First-principles data

compound & space group & theory & remark & ΔH$_{mix}$ relative to ZrN (Fm$\bar{3}$m) and HfN (Fm$\bar{3}$m) [meV per atom] \\
\hline
ordered Hf$_{0.25}$Zr$_{0.75}$N & Pm$\bar{3}$m & WC & doubtful: it includes the strain energy of another functional's geometry & -1.603 \\